Calculated properties

HSE06 predicts that MgZnTe2 [No. 31] has a theoretical electronic band gap of 2.60 eV.

SCAN0 predicts that Ba3Sr3Ta2N6 [No. 6] has a theoretical electronic band gap of 2.51 eV.